We ran r²SCAN on NaCl [P6_3/mmc] (relaxed from P-62m) (remark: doubtful: it includes the strain energy of another functional's geometry) and found that its ΔE relative to the B1 phase is 66.11 meV per atom. We ran TPSS on CsCl-type LiF (remark: doubtful: it includes the strain energy of another functional's geometry) and found that its ΔE relative to the B1 phase is 291.6 meV per atom. We ran PBE+D3 on cubic CdTe (remark: doubtful: it includes the strain energy of another functional's geometry) and found that its ΔE relative to the B1 phase is -103.0 meV per atom. We ran DFT-LDA on GeTe [P6_3mc] and found that its ΔE relative to the B1 phase is 194.1 meV per atom. We ran GGA-PBEsol on CsCl-type AgCl and found that its ΔE relative to the B1 phase is 78.64 meV per atom. We ran GGA-PBE on MgS [F-43m] and found that its ΔE relative to the B1 phase is 53.27 meV per atom. When NaI [Cmmm] is calculated with PBE+D3(BJ), the ΔE relative to the B1 phase is 134.8 meV per atom. We ran DFT-LDA on GeSe [F-43m] (remark: doubtful: it includes the strain energy of another functional's geometry) and found that its ΔE relative to the B1 phase is 364.0 meV per atom. We ran r²SCAN on VC [P6_3/mmc] (initially wurtzite) (remark: doubtful: it includes the strain energy of another functional's geometry) and found that its ΔE relative to the B1 phase is 76.65 meV per atom. We ran WC on CsCl-type LiCl and found that its ΔE relative to the B1 phase is 259.6 meV per atom. We ran GGA-PBE on CsCl-type NaBr [Pm-3m] and found that its ΔE relative to the B1 phase is 148.7 meV per atom. When GeS [P6_3mc] is calculated with WC (remark: doubtful: it includes the strain energy of another functional's geometry), the ΔE relative to the B1 phase is 173.1 meV per atom. When VN [P4/nmm] is calculated with GFN1-xTB (tight binding) (remark: doubtful), the ΔE relative to the B1 phase is 0.12 meV per atom. We ran GGA-PBEsol on LiBr [Pm-3m] and found that its ΔE relative to the B1 phase is 260.3 meV per atom. We ran LAK on ZrN [P6_3/mmc] (remark: doubtful: it includes the strain energy of another functional's geometry) and found that its ΔE relative to the B1 phase is 328.9 meV per atom. When CsCl-type KBr is calculated with r²SCAN+D4, the ΔE relative to the B1 phase is 46.48 meV per atom. When LuSe [P6_3/mmc] is calculated with r²SCAN (remark: doubtful: it includes the strain energy of another functional's geometry), the ΔE relative to the B1 phase is 42.66 meV per atom. We ran GGA-PBEsol on WC-type NbN [P-6m2] (remark: doubtful: it includes the strain energy of another functional's geometry) and found that its ΔE relative to the B1 phase is -163.7 meV per atom. When zinc blende ScN is calculated with GGA-PBEsol, the ΔE relative to the B1 phase is 385.8 meV per atom. When YN [P6_3/mmc] (relaxed from P63/mmc) is calculated with GGA-PBEsol (remark: doubtful: it includes the strain energy of another functional's geometry), the ΔE relative to the B1 phase is 125.6 meV per atom. We ran DFT-LDA on h-MgO [P63/mmc] and found that its ΔE relative to the B1 phase is 78.36 meV per atom. When BaS [F-43m] is calculated with GGA-PBEsol, the ΔE relative to the B1 phase is 280.4 meV per atom. We ran MEAM (force field) on wurtzite AlN [P63mc] and found that its ΔE relative to the B1 phase is -66.22 meV per atom. When CsCl-type CaTe is calculated with GGA-PBE, the ΔE relative to the B1 phase is 390.0 meV per atom. We ran WC on SnSe [Pm-3m] (remark: doubtful: it includes the strain energy of another functional's geometry) and found that its ΔE relative to the B1 phase is 203.2 meV per atom. We ran SevenNet-0 (machine-learned potential) on AlSb [F-43m] and found that its ΔE relative to the B1 phase is -174.6 meV per atom. We ran rev-vdW-DF2 on PbSe [Cmcm] and found that its ΔE relative to the B1 phase is 44.66 meV per atom. We ran GGA-PBEsol on B2 RbBr and found that its ΔE relative to the B1 phase is 27.19 meV per atom.